Simulation summary

[HSE06] beta-Si₃N₄, Cr substitutional on Si, minimum-energy configuration at every charge state (remark: the supercell may bias an open shell's anisotropy; not checked against measurements): change in defect formation energy at -1.5% volumetric strain under hydrostatic deformation, charge state 0 = 110 meV, change in defect formation energy at +1.5% volumetric strain under hydrostatic deformation, charge state 0 = -109 meV, strain-induced shift in formation energy under -2% in-plane biaxial strain on (001), charge state q = 0 = 150 meV, strain-induced shift in formation energy under +2% in-plane biaxial strain on (001), charge state q = 0 = -198 meV, formation energy at -1% strain under [100] uniaxial stress relative to the unstrained crystal, charge state 0, energetically most favourable orientation = 8 meV, formation energy at +1% strain under [100] uniaxial stress relative to the unstrained crystal, charge state 0, energetically most favourable orientation = -50 meV
[HSE06] zinc blende SiGe, defect pair of a B substitutional on Ge and a P substitutional on Ge, ordered alloy, lowest-energy configuration for each charge state (remark: not checked against measurements): change in defect formation energy at -1.5% volumetric strain under hydrostatic deformation, charge state 0 = -229 meV, change in defect formation energy at +1.5% volumetric strain under hydrostatic deformation, charge state 0 = 220 meV, change in defect formation energy at -2% biaxial strain in the (001) plane, most favorable orientation, charge state 0 = -406 meV, change in defect formation energy at +2% biaxial strain in the (001) plane, most favorable orientation, charge state 0 = 369 meV, formation energy at -1% strain under [110] uniaxial stress relative to the unstrained crystal, charge state 0, energetically most favourable orientation = -95 meV, formation energy at +1% strain under [110] uniaxial stress relative to the unstrained crystal, charge state 0, energetically most favourable orientation = 89 meV
[HSE06] hafnon (HfSiO₄), Cu substitutional on Hf, minimum-energy configuration at every charge state (remark: the supercell may bias an open shell's anisotropy; not checked against measurements): formation energy change ΔE_form at the VBM for defect charge -2 and a -1.5% hydrostatic change in cell volume = 10 meV, formation energy change ΔE_form at the VBM for defect charge -2 and a +1.5% hydrostatic change in cell volume = -34 meV, strain-induced shift in formation energy under -2% in-plane biaxial strain on (001), q = -2, E_F = E_VBM = -237 meV, strain-induced shift in formation energy under +2% in-plane biaxial strain on (001), q = -2, E_F = E_VBM = 68 meV, ΔE_form (-1% strain, uniaxial stress ∥ [100], q = -2, E_F at VBM, most stable orientation) = -59 meV, ΔE_form (+1% strain, uniaxial stress ∥ [100], q = -2, E_F at VBM, most stable orientation) = 10 meV
[HSE06] diamond cubic Si, substitutional Ta dopant, minimum-energy configuration at every charge state: change in defect formation energy at -1.5% volumetric strain under hydrostatic deformation, charge state 0 = 96 meV, change in defect formation energy at +1.5% volumetric strain under hydrostatic deformation, charge state 0 = -94 meV, change in defect formation energy at -2% biaxial strain in the (001) plane, most favorable orientation, charge state 0 = 46 meV, change in defect formation energy at +2% biaxial strain in the (001) plane, most favorable orientation, charge state 0 = -241 meV, formation energy at -1% strain under [110] uniaxial stress relative to the unstrained crystal, charge state 0, energetically most favourable orientation = 11 meV, formation energy at +1% strain under [110] uniaxial stress relative to the unstrained crystal, charge state 0, energetically most favourable orientation = -52 meV
[PBEsol] α-MoSi₂ in I4/mmm, Sn substitutional on Mo (remark: not checked against measurements): formation energy change ΔE_form for a -1.5% hydrostatic change in cell volume = 253 meV, formation energy change ΔE_form for a +1.5% hydrostatic change in cell volume = -256 meV, change in defect formation energy at -2% biaxial strain in the (001) plane = 642 meV, change in defect formation energy at +2% biaxial strain in the (001) plane = -814 meV, ΔE^f (σ ∥ [100], ε = -1%) = 118 meV, ΔE^f (σ ∥ [100], ε = +1%) = -150 meV
[HSE06] alpha-quartz SiO₂, Fe substitutional on Si, minimum-energy configuration at every charge state (remark: the supercell may bias an open shell's anisotropy; not checked against measurements): formation energy change ΔE_form at the VBM for defect charge +1 and a -1.5% hydrostatic change in cell volume = -14 meV, formation energy change ΔE_form at the VBM for defect charge +1 and a +1.5% hydrostatic change in cell volume = 19 meV, strain-induced shift in formation energy under -2% in-plane biaxial strain on (001), q = +1, E_F = E_VBM = -46 meV, strain-induced shift in formation energy under +2% in-plane biaxial strain on (001), q = +1, E_F = E_VBM = 40 meV, ΔE_form (-1% strain, uniaxial stress ∥ [100], q = +1, E_F at VBM, most stable orientation) = -15 meV, ΔE_form (+1% strain, uniaxial stress ∥ [100], q = +1, E_F at VBM, most stable orientation) = 13 meV
[HSE06] monoclinic HfO₂ in P2₁/c, defect pair of a C substitutional on O and a Ti substitutional on Hf, minimum-energy configuration at every charge state (remark: not checked against measurements): formation energy change ΔE_form at the VBM for defect charge -2 and a -1.5% hydrostatic change in cell volume = 67 meV, formation energy change ΔE_form at the VBM for defect charge -2 and a +1.5% hydrostatic change in cell volume = -30 meV, strain-induced shift in formation energy under -2% in-plane biaxial strain on (001), q = -2, E_F = E_VBM = 125 meV, strain-induced shift in formation energy under +2% in-plane biaxial strain on (001), q = -2, E_F = E_VBM = -71 meV, ΔE_f (q = -2, E_F = E_VBM) at -1% strain under uniaxial stress along [100] = 88 meV, ΔE_f (q = -2, E_F = E_VBM) at +1% strain under uniaxial stress along [100] = -81 meV
[HSE06] InGaZnO₄ in P2/m, Co substitutional on Ga, ordered cation sublattice, most stable configuration taken separately for each charge state (remark: the supercell may bias an open shell's anisotropy; not checked against measurements): formation energy change ΔE_form at the VBM for defect charge -1 and a -1.5% hydrostatic change in cell volume = 31 meV, formation energy change ΔE_form at the VBM for defect charge -1 and a +1.5% hydrostatic change in cell volume = -34 meV, strain-induced shift in formation energy under -2% in-plane biaxial strain on (001), q = -1, E_F = E_VBM = 205 meV, strain-induced shift in formation energy under +2% in-plane biaxial strain on (001), q = -1, E_F = E_VBM = -182 meV, ΔE_f (q = -1, E_F = E_VBM) at -1% strain under uniaxial stress along [100] = 12 meV, ΔE_f (q = -1, E_F = E_VBM) at +1% strain under uniaxial stress along [100] = -13 meV
[HSE06] α-Al₂O₃, defect pair of a F substitutional on O and the H interstitial, minimum-energy configuration at every charge state (remark: not checked against measurements): change in defect formation energy at -1.5% volumetric strain under hydrostatic deformation, charge state 0 = 131 meV, change in defect formation energy at +1.5% volumetric strain under hydrostatic deformation, charge state 0 = -132 meV, formation energy at -1% strain under [100] uniaxial stress relative to the unstrained crystal, charge state 0, energetically most favourable orientation = 17 meV, formation energy at +1% strain under [100] uniaxial stress relative to the unstrained crystal, charge state 0, energetically most favourable orientation = -107 meV
[HSE06] wurtzite GaN in P6₃mc, B substitutional on Ga, minimum-energy configuration at every charge state (remark: not checked against measurements): change in defect formation energy at -1.5% volumetric strain under hydrostatic deformation, charge state 0 = -256 meV, change in defect formation energy at +1.5% volumetric strain under hydrostatic deformation, charge state 0 = 246 meV, strain-induced shift in formation energy under -2% in-plane biaxial strain on (001), charge state q = 0 = -543 meV, strain-induced shift in formation energy under +2% in-plane biaxial strain on (001), charge state q = 0 = 489 meV, change in defect formation energy at -1% strain under uniaxial stress along [100], charge state 0 = -88 meV, change in defect formation energy at +1% strain under uniaxial stress along [100], charge state 0 = 87 meV
[HSE06] HfZrO₄ in Pc, defect pair of an Al substitutional on Hf and a C substitutional on O, ordered alloy, lowest-energy configuration for each charge state (remark: the pair may not be bound; not checked against measurements): formation energy change ΔE_form at the VBM for defect charge -3 and a -1.5% hydrostatic change in cell volume = 155 meV, formation energy change ΔE_form at the VBM for defect charge -3 and a +1.5% hydrostatic change in cell volume = -145 meV, strain-induced shift in formation energy under -2% in-plane biaxial strain on (001), q = -3, E_F = E_VBM = 111 meV, strain-induced shift in formation energy under +2% in-plane biaxial strain on (001), q = -3, E_F = E_VBM = -191 meV, ΔE_f (q = -3, E_F = E_VBM) at -1% strain under uniaxial stress along [100] = -40 meV, ΔE_f (q = -3, E_F = E_VBM) at +1% strain under uniaxial stress along [100] = 29 meV
[HSE06] CuAu-I ordered InGaAs₂, Ga on the As site, ordered alloy, lowest-energy configuration for each charge state (remark: not checked against measurements): change in defect formation energy at -1.5% volumetric strain under hydrostatic deformation, charge state 0 = 8 meV, change in defect formation energy at +1.5% volumetric strain under hydrostatic deformation, charge state 0 = -13 meV, strain-induced shift in formation energy under -2% in-plane biaxial strain on (001), charge state q = 0 = -194 meV, strain-induced shift in formation energy under +2% in-plane biaxial strain on (001), charge state q = 0 = 134 meV, change in defect formation energy at -1% strain under uniaxial stress along [100] of the tetragonal cell for charge state 0, most favorable orientation = -133 meV, change in defect formation energy at +1% strain under uniaxial stress along [100] of the tetragonal cell for charge state 0, most favorable orientation = -44 meV
[HSE06] m-ZrO₂, Ti substitutional on Zr, minimum-energy configuration at every charge state (remark: the supercell may bias an open shell's anisotropy; not checked against measurements): formation energy change ΔE_form at the VBM for defect charge -2 and a -1.5% hydrostatic change in cell volume = 59 meV, formation energy change ΔE_form at the VBM for defect charge -2 and a +1.5% hydrostatic change in cell volume = -26 meV, strain-induced shift in formation energy under -2% in-plane biaxial strain on (001), q = -2, E_F = E_VBM = 266 meV, strain-induced shift in formation energy under +2% in-plane biaxial strain on (001), q = -2, E_F = E_VBM = -196 meV, ΔE_f (q = -2, E_F = E_VBM) at -1% strain under uniaxial stress along [100] = 90 meV, ΔE_f (q = -2, E_F = E_VBM) at +1% strain under uniaxial stress along [100] = -87 meV
[PBEsol] W in Im-3m, Fe on W's site (remark: this method missed its lab check): formation energy change ΔE_form for a -1.5% hydrostatic change in cell volume = -113 meV, formation energy change ΔE_form for a +1.5% hydrostatic change in cell volume = 103 meV, change in defect formation energy at -2% biaxial strain in the (110) plane = -207 meV, change in defect formation energy at +2% biaxial strain in the (110) plane = 132 meV, ΔE^f (σ ∥ [100], ε = -1%) = -39 meV, ΔE^f (σ ∥ [100], ε = +1%) = 26 meV
[PBEsol] cubic ZrN, Mo substitutional on Zr (remark: not checked against measurements): formation energy change ΔE_form for a -1.5% hydrostatic change in cell volume = -103 meV, formation energy change ΔE_form for a +1.5% hydrostatic change in cell volume = 99 meV, change in defect formation energy at -2% biaxial strain in the (001) plane = -238 meV, change in defect formation energy at +2% biaxial strain in the (001) plane = 202 meV, ΔE^f (σ ∥ [100], ε = -1%) = -48 meV, ΔE^f (σ ∥ [100], ε = +1%) = 43 meV
[HSE06] 3C-SiC in F-43m, B on C's site next to N on C's site, in its lowest form at each charge (remark: not checked against measurements): formation energy change ΔE_form at the VBM for defect charge +1 and a -1.5% hydrostatic change in cell volume = 41 meV, formation energy change ΔE_form at the VBM for defect charge +1 and a +1.5% hydrostatic change in cell volume = -42 meV, formation energy shift for q = +1 at E_F = E_V under -2% in-plane biaxial strain on (001), energetically preferred orientation = 34 meV, formation energy shift for q = +1 at E_F = E_V under +2% in-plane biaxial strain on (001), energetically preferred orientation = -13 meV, ΔE_form (-1% strain, uniaxial stress ∥ [110], q = +1, E_F at VBM, most stable orientation) = 14 meV, ΔE_form (+1% strain, uniaxial stress ∥ [110], q = +1, E_F at VBM, most stable orientation) = -2 meV
[HSE06] wurtzite AlN in P63mc, Si on N's site, in its lowest form at each charge (remark: not checked against measurements): formation energy change ΔE_form at the VBM for defect charge -1 and a -1.5% hydrostatic change in cell volume = 392 meV, formation energy change ΔE_form at the VBM for defect charge -1 and a +1.5% hydrostatic change in cell volume = -387 meV, strain-induced shift in formation energy under -2% in-plane biaxial strain on (001), q = -1, E_F = E_VBM = 957 meV, strain-induced shift in formation energy under +2% in-plane biaxial strain on (001), q = -1, E_F = E_VBM = -990 meV, ΔE_form (-1% strain, uniaxial stress ∥ [100], q = -1, E_F at VBM, most stable orientation) = 173 meV, ΔE_form (+1% strain, uniaxial stress ∥ [100], q = -1, E_F at VBM, most stable orientation) = -181 meV
[HSE06] wurtzite BeO, Li substitutional on Be, minimum-energy configuration at every charge state (remark: not checked against measurements): formation energy change ΔE_form at the VBM for defect charge +1 and a -1.5% hydrostatic change in cell volume = 138 meV, formation energy change ΔE_form at the VBM for defect charge +1 and a +1.5% hydrostatic change in cell volume = -142 meV, strain-induced shift in formation energy under -2% in-plane biaxial strain on (001), q = +1, E_F = E_VBM = 340 meV, strain-induced shift in formation energy under +2% in-plane biaxial strain on (001), q = +1, E_F = E_VBM = -301 meV, ΔE_form (-1% strain, uniaxial stress ∥ [100], q = +1, E_F at VBM, most stable orientation) = 39 meV, ΔE_form (+1% strain, uniaxial stress ∥ [100], q = +1, E_F at VBM, most stable orientation) = -78 meV
[HSE06] ZrSiO4 in I41/amd, F on O's site next to interstitial H, in its lowest form at each charge (remark: the pair may not be bound; not checked against measurements): formation energy change ΔE_form at the VBM for defect charge +2 and a -1.5% hydrostatic change in cell volume = 93 meV, formation energy change ΔE_form at the VBM for defect charge +2 and a +1.5% hydrostatic change in cell volume = -94 meV, strain-induced shift in formation energy under -2% in-plane biaxial strain on (001), q = +2, E_F = E_VBM = 140 meV, strain-induced shift in formation energy under +2% in-plane biaxial strain on (001), q = +2, E_F = E_VBM = -126 meV, ΔE_form (-1% strain, uniaxial stress ∥ [100], q = +2, E_F at VBM, most stable orientation) = -46 meV, ΔE_form (+1% strain, uniaxial stress ∥ [100], q = +2, E_F at VBM, most stable orientation) = -116 meV
[HSE06] zinc-blende InP in F-43m, vacancy of In next to interstitial H, in its lowest form at each charge: formation energy change ΔE_form at the VBM for defect charge -2 and a -1.5% hydrostatic change in cell volume = -96 meV, formation energy change ΔE_form at the VBM for defect charge -2 and a +1.5% hydrostatic change in cell volume = 74 meV, formation energy shift for q = -2 at E_F = E_V under -2% in-plane biaxial strain on (001), energetically preferred orientation = -293 meV, formation energy shift for q = -2 at E_F = E_V under +2% in-plane biaxial strain on (001), energetically preferred orientation = -185 meV, ΔE_form (-1% strain, uniaxial stress ∥ [110], q = -2, E_F at VBM, most stable orientation) = -140 meV, ΔE_form (+1% strain, uniaxial stress ∥ [110], q = -2, E_F at VBM, most stable orientation) = -49 meV
[HSE06] monoclinic Ga₂O₃, defect pair of a Ga monovacancy and an O monovacancy, minimum-energy configuration at every charge state (remark: the supercell may bias an open shell's anisotropy; not checked against measurements): change in defect formation energy at -1.5% volumetric strain under hydrostatic deformation, charge state 0 = -72 meV, change in defect formation energy at +1.5% volumetric strain under hydrostatic deformation, charge state 0 = 51 meV, strain-induced shift in formation energy under -2% in-plane biaxial strain on (001), charge state q = 0 = -316 meV, strain-induced shift in formation energy under +2% in-plane biaxial strain on (001), charge state q = 0 = 242 meV, change in defect formation energy at -1% strain under uniaxial stress along [100], charge state 0 = -29 meV, change in defect formation energy at +1% strain under uniaxial stress along [100], charge state 0 = 26 meV
[HSE06] bixbyite In₂O₃ in Ia3̄, defect pair of a N substitutional on O and an In monovacancy, minimum-energy configuration at every charge state (remark: the supercell may bias an open shell's anisotropy; not checked against measurements): change in defect formation energy at -1.5% volumetric strain under hydrostatic deformation, charge state 0 = 42 meV, change in defect formation energy at +1.5% volumetric strain under hydrostatic deformation, charge state 0 = -60 meV, change in defect formation energy at -2% biaxial strain in the (001) plane, most favorable orientation, charge state 0 = -78 meV, change in defect formation energy at +2% biaxial strain in the (001) plane, most favorable orientation, charge state 0 = -228 meV, formation energy at -1% strain under [110] uniaxial stress relative to the unstrained crystal, charge state 0, energetically most favourable orientation = -62 meV, formation energy at +1% strain under [110] uniaxial stress relative to the unstrained crystal, charge state 0, energetically most favourable orientation = -53 meV
[HSE06] zinc blende GaAs in F4̄3m, Cu substitutional on Ga, minimum-energy configuration at every charge state: change in defect formation energy at -1.5% volumetric strain under hydrostatic deformation, charge state 0 = -32 meV, change in defect formation energy at +1.5% volumetric strain under hydrostatic deformation, charge state 0 = 29 meV, change in defect formation energy at -2% biaxial strain in the (001) plane, most favorable orientation, charge state 0 = -198 meV, formation energy at -1% strain under [110] uniaxial stress relative to the unstrained crystal, charge state 0, energetically most favourable orientation = -41 meV, formation energy at +1% strain under [110] uniaxial stress relative to the unstrained crystal, charge state 0, energetically most favourable orientation = -36 meV
[HSE06] hexagonal La₂O₃ in P3̄m1, defect pair of an O monovacancy and the H interstitial, minimum-energy configuration at every charge state (remark: the supercell may bias an open shell's anisotropy; not checked against measurements): formation energy change ΔE_form at the VBM for defect charge -3 and a -1.5% hydrostatic change in cell volume = 122 meV, formation energy change ΔE_form at the VBM for defect charge -3 and a +1.5% hydrostatic change in cell volume = -140 meV, strain-induced shift in formation energy under -2% in-plane biaxial strain on (001), q = -3, E_F = E_VBM = 183 meV, strain-induced shift in formation energy under +2% in-plane biaxial strain on (001), q = -3, E_F = E_VBM = -537 meV, ΔE_f (q = -3, E_F = E_VBM) at -1% strain under uniaxial stress along [100] = -82 meV, ΔE_f (q = -3, E_F = E_VBM) at +1% strain under uniaxial stress along [100] = -76 meV
[HSE06] rutile SnO₂ in P4₂/mnm, Ti substitutional on Sn, minimum-energy configuration at every charge state (remark: the supercell may bias an open shell's anisotropy; not checked against measurements): formation energy change ΔE_form at the VBM for defect charge +1 and a -1.5% hydrostatic change in cell volume = -71 meV, formation energy change ΔE_form at the VBM for defect charge +1 and a +1.5% hydrostatic change in cell volume = 65 meV, strain-induced shift in formation energy under -2% in-plane biaxial strain on (001), q = +1, E_F = E_VBM = -103 meV, strain-induced shift in formation energy under +2% in-plane biaxial strain on (001), q = +1, E_F = E_VBM = 60 meV, ΔE_f (q = +1, E_F = E_VBM) at -1% strain under uniaxial stress along [100] = -12 meV, ΔE_f (q = +1, E_F = E_VBM) at +1% strain under uniaxial stress along [100] = 6 meV
[HSE06] C in Fd-3m, B on C's site next to Mg on C's site, in its lowest form at each charge: formation energy change ΔE_form at the VBM for defect charge -1 and a -1.5% hydrostatic change in cell volume = 496 meV, formation energy change ΔE_form at the VBM for defect charge -1 and a +1.5% hydrostatic change in cell volume = -491 meV, formation energy shift for q = -1 at E_F = E_V under -2% in-plane biaxial strain on (001), energetically preferred orientation = 969 meV, formation energy shift for q = -1 at E_F = E_V under +2% in-plane biaxial strain on (001), energetically preferred orientation = -1450 meV, ΔE_form (-1% strain, uniaxial stress ∥ [110], q = -1, E_F at VBM, most stable orientation) = 174 meV, ΔE_form (+1% strain, uniaxial stress ∥ [110], q = -1, E_F at VBM, most stable orientation) = -400 meV
[PBEsol] θ-CuAl2 in I4/mcm, Mo on Al's site (remark: not checked against measurements): formation energy change ΔE_form for a -1.5% hydrostatic change in cell volume = -34 meV, formation energy change ΔE_form for a +1.5% hydrostatic change in cell volume = 36 meV, change in defect formation energy at -2% biaxial strain in the (001) plane = 4 meV, change in defect formation energy at +2% biaxial strain in the (001) plane = -42 meV, ΔE^f (σ ∥ [100], ε = -1%) = -4 meV, ΔE^f (σ ∥ [100], ε = +1%) = -8 meV
[PBEsol] L12 Al₃Sc, Mg substitutional on Sc (remark: not checked against measurements): formation energy change ΔE_form for a -1.5% hydrostatic change in cell volume = 20 meV, formation energy change ΔE_form for a +1.5% hydrostatic change in cell volume = -22 meV, change in defect formation energy at -2% biaxial strain in the (001) plane = 27 meV, change in defect formation energy at +2% biaxial strain in the (001) plane = -58 meV, ΔE^f (σ ∥ [100], ε = -1%) = 7 meV, ΔE^f (σ ∥ [100], ε = +1%) = -11 meV
[HSE06] diamond-cubic Ge in Fd3̄m, defect pair of the O interstitial and the O interstitial, minimum-energy configuration at every charge state: change in defect formation energy at -1.5% volumetric strain under hydrostatic deformation, charge state 0 = 152 meV, change in defect formation energy at +1.5% volumetric strain under hydrostatic deformation, charge state 0 = -149 meV, change in defect formation energy at -2% biaxial strain in the (001) plane, most favorable orientation, charge state 0 = 255 meV, change in defect formation energy at +2% biaxial strain in the (001) plane, most favorable orientation, charge state 0 = -264 meV, formation energy at -1% strain under [110] uniaxial stress relative to the unstrained crystal, charge state 0, energetically most favourable orientation = 15 meV, formation energy at +1% strain under [110] uniaxial stress relative to the unstrained crystal, charge state 0, energetically most favourable orientation = -114 meV
[PBEsol] B2 RuAl in Pm3̄m, Ge substitutional on Ru (remark: not checked against measurements): formation energy change ΔE_form for a -1.5% hydrostatic change in cell volume = 68 meV, formation energy change ΔE_form for a +1.5% hydrostatic change in cell volume = -71 meV, change in defect formation energy at -2% biaxial strain in the (001) plane = 61 meV, change in defect formation energy at +2% biaxial strain in the (001) plane = -130 meV, ΔE^f (σ ∥ [100], ε = -1%) = 13 meV, ΔE^f (σ ∥ [100], ε = +1%) = -20 meV
[HSE06] sinoite (Si₂N₂O), B substitutional on Si, minimum-energy configuration at every charge state (remark: the supercell may bias an open shell's anisotropy; not checked against measurements): change in defect formation energy at -1.5% volumetric strain under hydrostatic deformation, charge state 0 = -117 meV, change in defect formation energy at +1.5% volumetric strain under hydrostatic deformation, charge state 0 = 123 meV, strain-induced shift in formation energy under -2% in-plane biaxial strain on (001), charge state q = 0 = -275 meV, strain-induced shift in formation energy under +2% in-plane biaxial strain on (001), charge state q = 0 = 310 meV, change in defect formation energy at -1% strain under uniaxial stress along [100], charge state 0 = -61 meV, change in defect formation energy at +1% strain under uniaxial stress along [100], charge state 0 = 58 meV
[HSE06] zinc-blende ZnS in F-43m, Cu on Zn's site, in its lowest form at each charge (remark: not checked against measurements): formation energy change ΔE_form at the VBM for defect charge -1 and a -1.5% hydrostatic change in cell volume = -30 meV, formation energy change ΔE_form at the VBM for defect charge -1 and a +1.5% hydrostatic change in cell volume = 26 meV, formation energy shift for q = -1 at E_F = E_V under -2% in-plane biaxial strain on (001), energetically preferred orientation = -93 meV, formation energy shift for q = -1 at E_F = E_V under +2% in-plane biaxial strain on (001), energetically preferred orientation = -67 meV, ΔE_form (-1% strain, uniaxial stress ∥ [110], q = -1, E_F at VBM, most stable orientation) = -50 meV, ΔE_form (+1% strain, uniaxial stress ∥ [110], q = -1, E_F at VBM, most stable orientation) = -18 meV